Calculated properties

(111) facet of CdF2, reaction Cd* + 2 F* + SiI4(g) → Cd vacancy + CdFI(g) + SiFI3(g) at a top Cd atom (originally bonded to 7 F), A = 1.50 nm² per surface cell by HSE06-D3(BJ)//r2SCAN+rVV10 (remark: r2SCAN+rVV10 missed its lab check on which materials etch) → overall reaction energy per atom removed 2.44 eV
β-ZrF4(100) with one extra ZrF4 unit, reaction Zr* + 4 F* + 2 SiI4(g) → ZrF2I2(g) + 2 SiFI3(g) at the added Zr atom (originally bonded to 6 F), A = 1.54 nm² per surface cell by rev-vdW-DF2//r2SCAN+rVV10 (remark: r2SCAN+rVV10 missed its lab check on which materials etch) → overall reaction energy per atom removed 1.05 eV
amorphous ZrF4, reaction Zr* + 4 F* + 2 C2H6(g) → Zr vacancy + ZrF2(C2H5)2(g) + 2 HF(g) at a top Zr atom (originally bonded to 6 F), 1.39 nm² cell by r2SCAN+rVV10 (remark: this method missed its lab check on which materials etch; one site of one small amorphous model) → overall reaction energy per atom removed 7.95 eV
fluorinated (-111) surface of monoclinic ZrO2 with 18.0 F atoms per nm², reaction Zr* + 4 F* + 2 Si(CH3)3(OCH3)(g) → Zr vacancy + ZrF2(OCH3)2(g) + 2 SiF(CH3)3(g) at a top Zr atom (originally bonded to 6 F; already out on the surface, 6.4 Å from its lattice site), after surface restructuring, in a cell of 1.33 nm² by HSE06-D3(BJ)//r2SCAN+rVV10 (remark: r2SCAN+rVV10 missed its lab check on which materials etch; the surface has many rebuilt forms, and lower ones may exist; the surface is metastable, as it has a lower form) → overall reaction energy per atom removed 2.17 eV
fluorinated rutile SnO2(110) (9.3 F/nm²), reaction Sn* + 4 F* + 3 HBr(g) → Sn vacancy + SnFBr3(g) + 3 HF(g) at a top Sn atom (originally bonded to 5 O and 1 F), A = 1.29 nm² per surface cell by r2SCAN+rVV10 (remark: this method missed its lab check on which materials etch; sensitive to the slab's thickness) → overall reaction energy per atom removed 4.28 eV
MnCl2(s) [R-3m], etch reaction MnCl2(s) + en(g) → MnCl2(en)(g) (en = ethylenediamine) by ωB97M-V//r2SCAN+rVV10 (remark: only r2SCAN+rVV10 has a lab check's verdict) → overall reaction energy per atom removed 0.48 eV
GaF3(s) [R-3c], etch reaction GaF3(s) + 3 NH3(g) → Ga(NH2)3(g) + 3 HF(g) by RPBE//r2SCAN+rVV10 (remark: only r2SCAN+rVV10 has a lab check's verdict) → overall reaction energy per atom removed 2.64 eV
alpha-AlF3 (01-12), 6-fold coordinated site, reaction Al* + 3 F* + 2 Hhfac(g) → Al vacancy + AlF(hfac)2(g) + 2 HF(g) at a top Al atom (originally bonded to 6 F), A = 1.92 nm² per surface cell by ωB97M-V//r2SCAN+rVV10 (remark: r2SCAN+rVV10 missed its lab check on which materials etch) → overall reaction energy per atom removed 4.44 eV
MgO(s) [Fm-3m], etch reaction MgO(s) + 2 HCl(g) + 2 N2H4(g) → MgCl2(N2H4)2(g) + H2O(g) by HSE06-D3(BJ)//r2SCAN+rVV10 (remark: only r2SCAN+rVV10 has a lab check's verdict) → overall reaction energy per atom removed -1.02 eV
(001) facet of SnF4, reaction Sn* + 4 F* + 3 CH3OH(g) → Sn vacancy + SnF(OCH3)3(g) + 3 HF(g) at a top Sn atom (originally bonded to 6 F), A = 1.65 nm² per surface cell by RPBE//r2SCAN+rVV10 (remark: r2SCAN+rVV10 missed its lab check on which materials etch) → overall reaction energy per atom removed 2.45 eV
bulk LiF [Fm-3m], etch reaction LiF(s) + 2 N2H4(g) → LiF(N2H4)2(g) by ωB97M-V//r2SCAN+rVV10 (remark: only r2SCAN+rVV10 has a lab check's verdict) → overall reaction energy per atom removed 1.03 eV
(111) facet of CaF2, reaction Ca* + 2 F* + 2 SiBr4(g) → Ca vacancy + CaBr2(g) + 2 SiFBr3(g) at a top Ca atom (originally bonded to 7 F), A = 1.52 nm² per surface cell by HSE06-D3(BJ)//r2SCAN+rVV10 (remark: r2SCAN+rVV10 missed its lab check on which materials etch) → overall reaction energy per atom removed 4.82 eV
fluorinated (111) facet of bixbyite Y2O3 carrying 3.1 F per square nanometre, reaction Y* + 3 F* + 2 HCOOH(g) → Y vacancy + YF(HCOO)2(g) + 2 HF(g) at a top Y atom (originally bonded to 3 O and 3 F), A = 1.94 nm² per surface cell by RPBE//r2SCAN+rVV10 (remark: r2SCAN+rVV10 missed its lab check on which materials etch) → overall reaction energy per atom removed 5.85 eV
bulk ScF3 [Pm-3m], etch reaction ScF3(s) + en(g) → ScF3(en)(g) (en = ethylenediamine) by r2SCAN+rVV10 → overall reaction energy per atom removed 1.56 eV
CoO(s) [Fm-3m], etch reaction CoO(s) + 2 HCl(g) + 2 pyridine(g) → CoCl2(py)2(g) + H2O(g) (py = pyridine) by RPBE//r2SCAN+rVV10 (remark: only r2SCAN+rVV10 has a lab check's verdict) → overall reaction energy per atom removed -2.21 eV
(110) facet of MgF2, reaction Mg* + 2 F* + 2 CH3COOH(g) → Mg vacancy + Mg(CH3COO)2(g) + 2 HF(g) at a top Mg atom (originally bonded to 5 F), A = 1.58 nm² per surface cell by HSE06-D3(BJ)//r2SCAN+rVV10 (remark: r2SCAN+rVV10 missed its lab check on which materials etch) → overall reaction energy per atom removed 5.00 eV
(010) facet of YF3, reaction Y* + 3 F* + 2 SiBr4(g) → Y vacancy + YFBr2(g) + 2 SiFBr3(g) at a top Y atom (originally bonded to 8 F), A = 1.66 nm² per surface cell by HSE06-D3(BJ)//r2SCAN+rVV10 (remark: r2SCAN+rVV10 missed its lab check on which materials etch) → overall reaction energy per atom removed 4.96 eV
CoCl2(10-14) carrying one additional CoCl2 formula unit, reaction Co* + 2 Cl* + 2 NH3(g) → CoCl2(NH3)2(g) at the added Co atom (originally bonded to 4 Cl), A = 1.49 nm² per surface cell by rev-vdW-DF2//r2SCAN+rVV10 (remark: not checked against measurements; another spin state is close in energy; its electronic state is in doubt) → overall reaction energy per atom removed -0.77 eV